DFT results

| formula | case | theory | remark | result |
|---|---|---|---|---|
| amorphous InGaZnO4 | O atom (neighbours Zn at 1.97 Å (which has 4 O), Zn at 1.98 Å (4 O), In at 2.09 Å (5 O), Zn at 2.27 Å (4 O); 2.37 Å from the defect) at an O vacancy (charge 0; the missing O was bonded to 1 In and 3 Zn; nearest metals Zn at 1.7 Å, Zn at 1.9 Å, In at 2.0 Å, Zn at 2.5 Å and Ga at 3.5 Å), 1 eV broadening, energy scale calibrated to ZnO's measured peak | r²SCAN with a full core hole | not checked against measurements; a learned potential made the glass; it may ionize in a larger cell | cross section at the 1st of 3 maxima in the O K-edge NEXAFS spectrum 0.92 Mb; maximum cross-section σ_max of O K-edge absorption peak 2 of 3 0.92 Mb; absolute height of the 3rd of 3 oxygen K-edge absorption peaks 0.37 Mb |
| amorphous InGaZnO_x (In/Ga/Zn molar ratio 4/2/3) | O atom (neighbours Zn at 1.89 Å (which has 4 O), Zn at 1.96 Å (4 O), In at 2.05 Å (4 O), In at 2.62 Å (6 O); 1.84 Å from the defect) at an O vacancy (charge +2; the missing O was bonded to 2 In, 1 Ga and 1 Zn; nearest metals Zn at 2.0 Å, In at 2.2 Å, Ga at 2.3 Å, In at 2.6 Å and Zn at 3.1 Å), broadened by 1 eV, energy scale aligned to the experimental peak of ZnO | r²SCAN with half a core hole | not checked against measurements; a learned potential made the glass | cross section at the 1st of 3 maxima in the O K-edge NEXAFS spectrum 0.90 Mb; maximum cross-section σ_max of O K-edge absorption peak 2 of 3 1.10 Mb; absolute height of the 3rd of 3 oxygen K-edge absorption peaks 0.75 Mb |
| amorphous In-Ga-Zn oxide (In:Ga:Zn = 1:3:2) | O atom (neighbours Zn at 1.89 Å (which has 4 O), In at 2.03 Å (6 O), In at 2.18 Å (5 O)), defect-free, quenched sample 1, 1 eV broadening, energy scale calibrated to ZnO's measured peak | LAK with a full core hole on r²SCAN geometries | not checked against measurements; a learned potential made the glass | cross section at the 1st of 3 maxima in the O K-edge NEXAFS spectrum 0.85 Mb; maximum cross-section σ_max of O K-edge absorption peak 2 of 3 0.77 Mb; absolute height of the 3rd of 3 oxygen K-edge absorption peaks 0.74 Mb |
| amorphous InGaZnO_x (In/Ga/Zn molar ratio 10/1/1) | O atom (neighbours Zn at 1.94 Å (which has 4 O), In at 2.03 Å (4 O), In at 2.03 Å (6 O)), defect-free, quenched sample 4, rearranged to a lower-energy structure, broadened by 1 eV, energy axis aligned to the experimental ZnO peak | LAK with a full core hole on r²SCAN geometries | not checked against measurements; a learned potential made the glass | cross section at the 1st of 3 maxima in the O K-edge NEXAFS spectrum 0.78 Mb; maximum cross-section σ_max of O K-edge absorption peak 2 of 3 0.97 Mb; absolute height of the 3rd of 3 oxygen K-edge absorption peaks 0.41 Mb |
| amorphous InGaZnO_x (In/Ga/Zn molar ratio 3/1/2) | O atom (neighbours Zn at 1.96 Å (which has 5 O), In at 2.05 Å (5 O), In at 2.07 Å (5 O)), melt-quench model no. 4, without defects, 1 eV smearing, energy calibration from the experimental ZnO peak position | r²SCAN with a full core hole | not checked against measurements; a learned potential made the glass | cross section at the 1st of 3 maxima in the O K-edge NEXAFS spectrum 0.63 Mb; maximum cross-section σ_max of O K-edge absorption peak 2 of 3 0.85 Mb; absolute height of the 3rd of 3 oxygen K-edge absorption peaks 0.63 Mb |
| amorphous In-Ga-Zn oxide (In:Ga:Zn = 1:1:2) | O atom (neighbours Zn at 1.95 Å (which has 4 O), Zn at 2.04 Å (4 O), In at 2.05 Å (5 O), In at 2.14 Å (6 O)), defect-free, quenched sample 1, 1 eV broadening, energy scale calibrated to ZnO's measured peak | r²SCAN with half a core hole | not checked against measurements; a learned potential made the glass | cross section at the 1st of 4 maxima in the O K-edge NEXAFS spectrum 0.95 Mb; maximum cross-section σ_max of O K-edge absorption peak 2 of 4 0.63 Mb; absolute height of the 3rd of 4 oxygen K-edge absorption peaks 1.11 Mb; O K-edge absorption cross section at the 4th of 4 peaks 0.45 Mb |
| amorphous InGaZnO_x (In/Ga/Zn molar ratio 1/2/1) | O atom (neighbours Ga at 1.88 Å (which has 4 O), Zn at 1.92 Å (4 O), Zn at 1.95 Å (4 O)), melt-quench model no. 4, without defects, 1 eV smearing, energy calibration from the experimental ZnO peak position | LAK with a full core hole on r²SCAN geometries | not checked against measurements; a learned potential made the glass | cross section at the 1st of 2 maxima in the O K-edge NEXAFS spectrum 1.13 Mb; maximum cross-section σ_max of O K-edge absorption peak 2 of 2 0.63 Mb |
| non-crystalline In-Zn oxide of metal composition In:Zn = 1:1 | O atom (neighbours Zn at 1.87 Å (which has 4 O), Zn at 1.91 Å (4 O), In at 2.00 Å (5 O)), melt-quench model no. 1, without defects, 1 eV smearing, energy calibration from the experimental ZnO peak position | r²SCAN with a full core hole | not checked against measurements; a learned potential made the glass | cross section at the 1st of 4 maxima in the O K-edge NEXAFS spectrum 0.71 Mb; maximum cross-section σ_max of O K-edge absorption peak 2 of 4 0.93 Mb; absolute height of the 3rd of 4 oxygen K-edge absorption peaks 0.77 Mb; O K-edge absorption cross section at the 4th of 4 peaks 0.48 Mb |